| Compound | Symmetry | System | Method | Result |
|---|---|---|---|---|
| Hf2SSeTe2 | Cm | - | PBE+D3(BJ) | smallest first-neighbour distance of hafnium 2.521 Å; maximum distance from Hf to its first-shell neighbors 2.884 Å |
| AlW2Mo3 | Pm | +2% biaxial strain in the (100) plane | PET-MAD-S 1.6 (machine-learned potential) | strain energy 15.65 meV atom⁻¹; mean in-plane stress σ<sub>∥</sub> (positive = tensile) 7.954 GPa |